Calculated properties

ordered VSe0.25S0.75 in Pm, monoclinic by vdW-DF-C09 (remark: doubtful: it includes the strain energy of another functional's geometry) => enthalpy of mixing ΔH_mix from the Pnma end members VS and VSe 20.98 meV per atom